DFT results

WC gives Ca4CdCuO6 in C2/m, monoclinic (remark: doubtful: the cell and its end members may not have kept one structure) an energy of mixing from Ca2CuO3 and Ca2CdO3 in the Immm structure of 20.07 meV/atom.